Formula  Symmetry  Theory  Magnitude of the In quadrupole coupling constant [MHz]  Highest In NQR frequency [MHz]
Hf-In compound HfIn  P4/mmm, tetragonal  DFT-r2SCAN  262  43.6